Simulation summary

LDA predicts that a two-dimensional structure of tetragonal CaHI (P4/nmm) (3-layer) has an electron affinity of 3.3 eV. PBEsol gives the (100) tetragonal ordered ZnS0.2Se0.4Te0.4 surface (I-4m2) (6.1-Å-thick slab) an electron affinity of 3.8 eV. vdW-DF-C09 gives the (001) surface of BaAgInP2 (C2/m) (9.1 Å film) an electron affinity of 2.3 eV. PBEsol predicts that the (11-20) trigonal SrSbAsO6 surface (P312) (10.2-Å-thick slab) has an electron affinity of 4.8 eV. r²SCAN predicts that the (001) monoclinic KAsF6 surface (C2/m) (8.4-Å-thick slab) has an electron affinity of 3.6 eV. PBEsol gives the (010) monoclinic ordered PbSe0.5Te0.5 surface (C2/m) (11.1-Å-thick slab) an electron affinity of 4.3 eV. vdW-DF2 gives a two-dimensional structure of monoclinic PtS2Cl2 (C2/m) (4-layer) an electron affinity of 6.3 eV. r²SCAN gives the (11-20) hexagonal CaCdPH surface (P6_3mc) (10.5-Å-thick slab) an electron affinity of 2.8 eV.